Q: What does r2SCAN on r2SCAN+rVV10 geometries give for a Cl atom (bonded to Hf; one of 2 alike) of intact adsorbed HfCl4 on fluorinated monoclinic HfO2(001) surface with 7.6 bridging F atoms per nm² (adsorption density 0.95 nm⁻²) (remark: one of several forms of this termination; the surface is metastable, as it has a lower form)?
A: The Bader charge of Cl (ground state) is -0.59 e, the Bader charge of Cl (with the core hole, counting its charge) is 0.12 e, the adsorbate's gain of Bader electrons with the core hole (which overstates the charge transfer) is 0.16 and the range of the initial-state Cl 2p3/2 shifts over the like atoms (highest less lowest) is 0.30 eV.